{"formula": "electron-impact dissociative attachment of SeOF₂ gas forming SeOF and F⁻", "xc": "CCSD(T)//ωB97X-D3(BJ)", "remark": "not checked against measurements", "0 K thermochemical limit for the reaction [eV]": 0.43}
{"formula": "SiHN(CH₃)₂ adsorbed on the Ni/Si termination of NiSi(111)", "xc": "RPBE//rev-vdW-DF2", "remark": "the same calculation in rev-vdW-DF2 missed its lab check", "ΔEf [CH₄(g)/NH₃(g)/SiH₄(g)/H₂(g) reference] [eV]": 1.56}
{"formula": "the aqueous cleavage of the Si-N bond of Si(NH2)3-N(CH3)2 (a cluster model of SiCN) by acid hydrolysis with H3O⁺", "case": "3 further explicit waters, etchant at 1 mol/L, an alternative to the lowest path found, associative path", "xc": "ωB97M-V/SMD//B3LYP-D4", "remark": "this method missed its lab check; ωB97M-V's Si-N barriers are far below those from measured etch rates", "Gibbs free energy of activation ΔG‡ at 25 °C for the greatest climb from the reactants or any previously reached minimum [kJ/mol]": 37.9}
{"formula": "L12 NbRh₃", "xc": "DFT-r2SCAN", "remark": "not checked against measurements", "Nb s contribution to the projected density of states at the Fermi level [%]": 3, "Nb p-state weight in the summed PDOS at EF [%]": 1, "PDOS_Nb-d(EF)/ΣPDOS(EF) [%]": 12, "Rh s contribution to the projected density of states at the Fermi level [%]": 3, "Rh p-state weight in the summed PDOS at EF [%]": 4, "PDOS_Rh-d(EF)/ΣPDOS(EF) [%]": 77}
{"formula": "gaseous SiH2(NSi2H6)", "case": "name: (disilylamido)dihydridosilicon", "xc": "ωB97M-V without VV10//ωB97X-D3(BJ)", "remark": "not checked against measurements", "static isotropic electronic polarizability α_iso [Å³]": 13.6}
{"formula": "hydroxylated β-Ga₂O₃(010) surface with 5.8 terminal and 5.8 bridging OH groups per nm²", "case": "C atom (in C6H18HfN3; bonded to 3 H and N; one of 6 alike) of the adsorbed product of the step O-H* + Hf(NMe2)4 → O-Hf(NMe2)3* + HNMe2, surface concentration Γ = 0.73 nm⁻²", "xc": "HSE06 ΔSCF on r2SCAN+rVV10 geometries", "remark": "not checked against measurements; the product may have lower forms", "C 1s XPS peak shift in binding energy, with C bonded to 3 H and one N in vapor-phase Hf(NMe2)4 set to zero [eV]": -0.92}
{"formula": "amorphous InGaZnO_x (In/Ga/Zn molar ratio 2/1/3)", "case": "Zn atom (bonded to 4 O; 3.46 Å from the defect) at an O vacancy holding two H (charge +2; as one H on metal and a hydroxyl; the missing O was bonded to 1 In and 2 Zn; nearest metals Zn at 1.9 Å, In at 2.2 Å, Zn at 2.4 Å, In at 3.1 Å and Zn at 3.6 Å)", "xc": "LAK on r2SCAN geometries", "remark": "such values missed their lab check; a learned potential made the glass", "⁶⁷Zn quadrupole coupling constant (C_Q) [MHz]": 17.8}
{"formula": "α-cristobalite SiO₂(101) slab with 4.9 Si-H terminations per nm² of surface", "case": "reaction Si-H* + MoCl5 → Si-Cl* + MoHCl4, 1.63 nm² slab cell, gas phase at 10 Pa", "xc": "transition-state theory on HSE06-D3(BJ)//r2SCAN+rVV10", "remark": "r2SCAN+rVV10 missed its lab check on sticking probabilities", "Arrhenius activation energy at 250 °C, relative to the adsorbed state [eV]": 0.75, "log10[k(250 °C)/s⁻¹] for the adsorbed precursor state reacting": 4.7, "log kb (base 10, backward reaction, s⁻¹) at 250 °C": 0.8, "log10 of the reactive sticking probability at 250 °C": -7.0}
{"formula": "surface-bound CH₃N(CH₃)CH₂CN(CH₂)CH₃ on silicon-terminated NiSi₂(111)", "xc": "rev-vdW-DF2", "remark": "this method missed its lab check", "energy of formation from CH₄(g), NH₃(g) and H₂(g) [eV]": 5.31}
{"formula": "one Pb atom on free-standing pristine monolayer 1H-NbS2", "case": "where it lands", "xc": "rev-vdW-DF2", "Bader effective charge of Pb, positive for electron loss [e]": 0.99, "local magnetic moment on the Pb atom from Hirshfeld partitioning [μ_B]": 0.00, "total spin moment of the cell [μ_B]": 0, "d_min(Pb–S) [Å]": 2.70, "d_min(Pb–Nb) [Å]": 3.39}
{"formula": "antipolar orthorhombic HfO₂ (Pbca) with 12.5% of the cations replaced by La and 6.25% of the anions by F", "case": "zero stress, one Hf₂₈La₄O₆₀F₄ special quasirandom structure (SQS)", "xc": "HSE06 on r2SCAN+rVV10 geometries", "remark": "not checked against measurements", "shift of the highest occupied level from its position in the polar Pca2_1 phase, using anion alignment [eV]": -0.05, "CBO with respect to the polar Pca21 phase, aligned at the anions [eV]": -0.08}
{"formula": "a stack of MoSe2, WSe2 and MoSe2 (bottom to top) in AbA CaC AbA stacking", "case": "sites lettered from the bottom, anions in capitals, strained to a common lattice", "xc": "r2SCAN+rVV10", "remark": "not checked against measurements", "charge transfer (CT) in electrons from lower layer 1 to upper layer 2 [×10¹² cm⁻²]": -2.61, "charge transfer (CT) in electrons from lower layer 2 to upper layer 3 [×10¹² cm⁻²]": 2.61}
{"formula": "H interstitial in a stack of monoclinic HfO₂(010) between two TiN(001) electrodes", "case": "electrode side of interface 1, 3.1 Å from the interface, 9.4×10¹³ /cm²", "xc": "DFT-PBEsol", "remark": "one site in one model; only its sign was checked against measurements", "change in the barrier to electrons at the gate electrode (positive when the effective work function goes up) [eV]": 0.02}
{"formula": "amorphous InGaZnO4 with 6.9 OH per nm²", "case": "Cl atom (bonded to In, and to In of the surface) of intact adsorbed InCl3, coverage 0.86 per nm²", "xc": "r2SCAN+rVV10", "remark": "one small patch, and a learned potential made the glass; the surface is metastable, as it has a lower form; partly dissociated, with a bond stretched by over 18%; a bond of the surface opens", "d(Cl–In) [Å]": 2.75, "d(Cl–In_surf) [Å]": 2.50, "Δz above the uppermost heavy atom of the adsorbate-free surface [Å]": 0.4}
{"formula": "gaseous SnBr3I⁻", "case": "doublet, anion of: tribromoiodotin", "xc": "ωB97X-D3(BJ)", "maximum Hirshfeld spin population on a single Br atom": 0.21, "integrated spin density on the I atom (Hirshfeld partitioning)": 0.32}
{"formula": "the aqueous equilibrium [Au(H2O)2]⁺ + C6H5N3 ⇌ [Au(C6H5N3)(H2O)]⁺ + H2O", "case": "ligand, in any protonation state: benzotriazole", "xc": "LC-ωPBE-D3(BJ)/SMD//B3LYP-D4 with no outer waters", "remark": "the same calculation in ωB97M-V/SMD missed its lab check; the method's mean absolute error on like measurements is 8.8 log units", "base-10 logarithm of the binding constant K at 25 °C": 10.8}
{"formula": "hexafluorobutadiene adsorbed on amorphous Si3N4 with 4.3 NH2 and 4.3 NH per nm²", "case": "coverage 0.86 per nm², intact", "xc": "ωB97M-V//r2SCAN+rVV10", "remark": "not checked against measurements; one small patch, and a learned potential made the glass; the surface is metastable, as it has a lower form; at best metastable, as a reacted form is lower in r2SCAN+rVV10", "adsorbate binding energy Eb (more negative = stronger binding) [eV]": -0.59}
{"formula": "W(NtBu)2(NMe2)2 adsorbed on bare Mo(110)", "case": "coverage 0.65 per nm², reacted: split into WC10H24N3 (on Mo) and C2H6N (on Mo), 1 W-N bond opened", "xc": "rev-vdW-DF2", "remark": "the same calculation in r2SCAN+rVV10 missed its lab check; other products may be lower", "reactive adsorption energy E_ads vs. gas-phase adsorbate (more negative = stronger binding) [eV]": -4.83}
{"formula": "Si(100)-(2×1), with one H on each dimer atom", "case": "Si atom (in C5H13O2Si; bonded to 2 O and C, and to Si of the surface) of the adsorbed product of the step Si-H* + Si(nPr)(OMe)3 → Si-Si(nPr)(OMe)2* + MeOH, coverage 0.85 per nm²", "xc": "r2SCAN ΔSCF on r2SCAN+rVV10 geometries", "remark": "its lab check passed, but had no case like this; the product may have lower forms", "Si 2p3/2 core-electron binding energy (CEBE) from the adsorbate-free substrate's vacuum level on a scale anchored to one measured line [eV]": 105.51, "ΔEB(Si 2p3/2) relative to the substrate line [eV]": 1.66, "Si 2p3/2 core-level shift excluding final-state screening, relative to the same line of the substrate [eV]": 0.39, "final-state contribution to the Si 2p3/2 core-level shift relative to the substrate peak [eV]": 1.27}
{"formula": "C2/Ru(101̄1)", "xc": "rev-vdW-DF2", "net Bader charge of the adsorbate [e]": -1.00, "adsorbate-induced work function change, one adsorbate per 0.93 nm² [eV]": 0.09, "largest harmonic frequency of the adsorbed species [cm-1]": 1103}
{"formula": "gaseous Nb(NH2)2", "case": "name: diamidoniobium", "xc": "binary-encounter-Bethe (BEB) theory on Hartree-Fock orbitals with an ωB97M-V threshold", "remark": "not checked against measurements; Hartree-Fock's electronic state may differ from DFT's", "maximum total electron ionization cross section σ_max [Å²]": 11.0, "electron energy at the peak of the ionisation cross section [eV]": 69}
{"formula": "aqueous cleavage of the Ge-H bond of GeH(GeH3)2-H (a cluster model of germanium) by OH⁻ with N(CH3)4⁺", "case": "direct mechanism without adduct formation, not the lowest-energy route found, 3 extra explicit waters, 1 mol L⁻¹ pre-associated etchant", "xc": "ωB97M-V/SMD//B3LYP-D4", "remark": "this method missed its lab check; ωB97M-V's barriers for Ge and SiGe are far above those from measured etch rates", "Gibbs free energy of activation ΔG‡ at 25 °C for the greatest climb from the reactants or any previously reached minimum [kJ/mol]": 123.9}
{"formula": "copper", "sg": "#225", "case": "pair of substitutional Mo and F atoms on the Cu sublattice, 2.10 Å pair in a 108-site cell, parent sites 2.53 Å apart, 4 host atoms common to both first shells", "xc": "PBEsol on rescaled r2SCAN geometries", "remark": "the same calculation in r2SCAN missed its lab check on indium's pairs in Cu and Ag", "binding energy of the complex (positive if association is favoured) [eV]": 0.230}
{"formula": "bare Co(0001)", "case": "O atom (bonded to 3 Co of the surface) of adsorbed atomic O, coverage 1.19 per nm²", "xc": "r2SCAN+rVV10", "d(O–Co_surf) [Å]": 1.85, "Δz above the uppermost heavy atom of the adsorbate-free surface [Å]": 1.2}
{"formula": "clean Pd(110) surface after uptake of 18.7 Cl atoms/nm²", "case": "removal of one surface atom as Pd(g), 0.86 nm² surface cell", "xc": "rev-vdW-DF2//r2SCAN+rVV10", "remark": "not checked against measurements; a rebuilt layer, which a real surface needn't reach; an upper bound; its electronic state is in doubt; r2SCAN+rVV10's magnetism here may be an artefact", "removal energy at the easiest site found, with any ligands taken from the surface [eV]": 3.91}
{"formula": "dissociative (e,2e) ionization of gas-phase Ni(C₂H₄)(CO) to CO⁺ and neutral Ni(C₂H₄)", "xc": "PBE0-D3(BJ)//ωB97X-D3(BJ)", "remark": "not checked against measurements", "0 K thermochemical limit for the reaction [eV]": 16.06}
{"formula": "gaseous Ga(OEt)2", "case": "name: diethoxogallium", "xc": "binary-encounter-Bethe (BEB) theory on Hartree-Fock orbitals with an ωB97M-V threshold", "remark": "not checked against measurements", "rate coefficient for ionization by electron impact (Maxwell–Boltzmann distribution, k_BT_e = 2 eV) [m³/s]": 3.3e-16, "rate coefficient for ionization by electron impact (Maxwell–Boltzmann distribution, k_BT_e = 3 eV) [m³/s]": 2.6e-15, "rate coefficient for ionization by electron impact (Maxwell–Boltzmann distribution, k_BT_e = 5 eV) [m³/s]": 1.8e-14, "rate coefficient for ionization by electron impact (Maxwell–Boltzmann distribution, k_BT_e = 10 eV) [m³/s]": 9.9e-14}
{"formula": "2H-MoSe2 (P63/mmc) with As on 2.08% of the Se sites (6.7×10²⁰ cm⁻³)", "case": "bulk layered crystal, periodic array of neutral dopants, at the undoped r2SCAN+rVV10 lattice, no spin-orbit coupling", "xc": "LAK on r2SCAN+rVV10 geometries", "remark": "the same calculation in HSE06 missed its lab check; the sampled k-points may miss some valleys", "optical effective mass m*_opt of the dopant-free host with as many holes and a uniform neutralizing background [mₑ]": 0.993, "unscreened plasma energy of the pristine host with as many holes and a uniform compensating background charge [eV]": 0.967}
{"formula": "(101̄4)-oriented NiCl₂ surface", "case": "reaction Ni* + 2 Cl* + 2 NH3(g) → Ni vacancy + NiCl2(NH3)2(g) at a top Ni atom (originally bonded to 5 Cl), 1.44 nm² surface cell", "xc": "HSE06-D3(BJ)//r2SCAN+rVV10", "remark": "not checked against measurements; another spin state is close in energy", "overall reaction energy, normalised to the number of atoms removed [eV]": 1.04}
{"formula": "the gas-phase reaction Zr(OMe)4 + HF → ZrF(OMe)3 + MeOH", "xc": "PBE0-D3(BJ)", "absolute value of the TS imaginary frequency [cm-1]": 181, "F-H distance of the breaking bond at the TS [Å]": 1.071, "Zr-O distance of the breaking bond at the TS [Å]": 2.092, "length of the incipient O-H bond at the first-order saddle point [Å]": 1.282, "length of the incipient Zr-F bond at the first-order saddle point [Å]": 2.357}
{"formula": "ZrO₂ (Pca2₁)", "case": "film orientation (101), biaxial strain +3%, domain state: single, tensor axes: 1 = long axis, 3 = P direction from the fluorite reference", "xc": "DFT (LDA)", "remark": "not checked against measurements", "stiffness coefficient C11 [GPa]": 303, "stiffness coefficient C22 [GPa]": 383, "stiffness coefficient C33 [GPa]": 365, "stiffness coefficient C23 [GPa]": 115, "stiffness coefficient C13 [GPa]": 87, "stiffness coefficient C12 [GPa]": 95}
{"formula": "H₃O⁺-promoted hydrolysis of the Si–O bond of the SiGe oxide model cluster Si(OH)₃-OGe(OH)₃ in water", "case": "3 additional explicit H₂O, etchant at 1 mol L⁻¹, associative reaction path", "xc": "ωB97M-V/C-PCM//B3LYP-D4", "remark": "this method missed its lab check; probably too high, as the hydronium must stay beside the bond", "relative Gibbs energy of the pre-reactive complex (25 °C, separated reactants as zero) [kJ/mol]": 30.9, "relative Gibbs energy of TS1 (Si-O bond forming and H transfer, 25 °C, separated reactants taken as zero) [kJ/mol]": 82.7, "free energy of intermediate 1 (adduct) at 25 °C with respect to the separated reactants [kJ/mol]": 78.9, "second-intermediate free energy referenced to the free reactants (adduct, 25 °C) [kJ/mol]": 92.3, "ΔGPC relative to isolated reactants (T = 25 °C) [kJ/mol]": 49.2}